Simulation summary

* GaAlSb2 (P-4m2), interstitial Pt, an ordered alloy: DD-RSH-CAM dNN(Pt–Al) at q = 0 2.51 Å